compound & symmetry & theory & result \\
\hline
Ti4AuGaN2 & P-6m2 & DFT-r2SCAN & ħω_p (intraband, unscreened) 2.85 eV; lowest of the three principal unscreened plasma energies 2.42 eV; ħω of the lowest plasmon 14.80 eV; −Re(ε)/Im(ε) at a wavelength of 633 nm 0.01; solar absorptance α_s (opaque) 42 %; luminous transmittance T_lum for a 10 nm thin film 23 % \\
Ag2Al & Pnma & DFT-r2SCAN & ħω_p (intraband, unscreened) 7.83 eV; lowest of the three principal unscreened plasma energies 7.72 eV; −Re(ε)/Im(ε) at a wavelength of 633 nm 0.86; solar absorptance α_s (opaque) 24 %; luminous transmittance T_lum for a 10 nm thin film 27 %; bandwidth of hyperbolic dispersion 0.00 eV \\
Ca2Pd6Zn9 & P6/mmm, No. 191 & DFT-r2SCAN & ħω_p (intraband, unscreened) 4.94 eV; lowest of the three principal unscreened plasma energies 3.72 eV; ħω of the lowest plasmon 7.05 eV; −Re(ε)/Im(ε) at a wavelength of 633 nm 0.88; solar absorptance α_s (opaque) 34 %; luminous transmittance T_lum for a 10 nm thin film 35 % \\
TaNbNiPd & P4mm, No. 99 & DFT-r2SCAN & ħω_p (intraband, unscreened) 4.48 eV; lowest of the three principal unscreened plasma energies 3.80 eV; ħω of the lowest plasmon 13.04 eV; solar absorptance α_s (opaque) 41 %; luminous transmittance T_lum for a 10 nm thin film 13 %; bandwidth of hyperbolic dispersion 0.00 eV \\
ScRh2Sb & I4/mmm & DFT-r2SCAN & ħω_p (intraband, unscreened) 2.87 eV; lowest of the three principal unscreened plasma energies 1.86 eV; ħω of the lowest plasmon 13.40 eV; solar absorptance α_s (opaque) 48 %; luminous transmittance T_lum for a 10 nm thin film 23 %; bandwidth of hyperbolic dispersion 0.00 eV \\
LaMg4Ga2 & Cmmm, No. 65 & DFT-r2SCAN & ħω_p (intraband, unscreened) 4.82 eV; lowest of the three principal unscreened plasma energies 4.68 eV; ħω of the lowest plasmon 12.37 eV; −Re(ε)/Im(ε) at a wavelength of 633 nm 0.27; solar absorptance α_s (opaque) 35 %; luminous transmittance T_lum for a 10 nm thin film 19 % \\
Pd5Pt4Ge4 & I4/m, No. 87 & DFT-r2SCAN & ħω_p (intraband, unscreened) 3.91 eV; lowest of the three principal unscreened plasma energies 3.28 eV; ħω of the lowest plasmon 16.48 eV; −Re(ε)/Im(ε) at a wavelength of 633 nm 0.15; solar absorptance α_s (opaque) 40 %; luminous transmittance T_lum for a 10 nm thin film 26 % \\
Ag5As & Cm, No. 8 & DFT-r2SCAN & ħω_p (intraband, unscreened) 5.79 eV; lowest of the three principal unscreened plasma energies 4.79 eV; −Re(ε)/Im(ε) at a wavelength of 633 nm 0.64; solar absorptance α_s (opaque) 29 %; luminous transmittance T_lum for a 10 nm thin film 24 %; bandwidth of hyperbolic dispersion 0.00 eV \\